Calculated properties

At the DFT-HSE06 level, W$_\text{Mo}^{0}$ (site 1 of 2) in hexagonal WMo$_{3}$Se$_{6}$Te$_{2}$ (P$\bar{6}$m2, no. 187) (36-atom cell, μ$_{i}$ = μ$_{i}$(pure element)) (remark: doubtful: it includes the strain energy of another functional's geometry) shows a formation energy of 0.36 eV.
According to DFT-HSE06, Ar$_\text{i}^{0}$ in monoclinic KNaIn$_{2}$I$_{4}$ (P2/m, no. 10) (32-atom cell, μ$_{i}$ = μ$_{i}$(pure element)) has a formation energy of 0.77 eV.
According to optB88-vdW, a neutral Bi vacancy in Bi2Pd (Fm-3m) (24-atom cell, Pd-rich) (remark: doubtful) has a formation energy of 1.04 eV.
According to DFT-HSE06, a neutral Te vacancy (site 1 of 7) in CdZn7SeTe7 (Pm) (32-atom cell, from the pure elements) (remark: doubtful: it includes the strain energy of another functional's geometry) has a formation energy of 3.65 eV.
According to DFT-PBEsol, v$_\text{Ga}^{0}$ in tetragonal LaRu$_{2}$Ga$_{2}$B (P4/mmm, no. 123) (24-atom cell, μ$_{i}$ = μ$_{i}$(pure element)) has a formation energy of 2.84 eV.
At the DFT-PBEsol level, Cu$_\text{Al}^{0}$ (next to 8 Al and 4 W) in orthorhombic W$_{2}$RuCuAl$_{4}$ (Pmm2, no. 25) (32-atom cell, μ$_{i}$ = μ$_{i}$(pure element)) shows a formation energy of 1.13 eV.
At the DFT-PBEsol level, N$_\text{i}^{0}$ in orthorhombic CaAu$_{2}$Zn$_{5}$ (Immm, no. 71) (24-atom cell, μ$_{i}$ = μ$_{i}$(pure element)) shows a formation energy of 0.67 eV.
According to PBEsol+D3, v$_\text{O}^{0}$ (next to 2 Bi and 1 In) in monoclinic InBiO$_{4}$ (P2/c, no. 13) (24-atom cell, μ$_{i}$ = μ$_{i}$(pure element)) (remark: doubtful: it includes the strain energy of another functional's geometry) has a formation energy of 1.70 eV.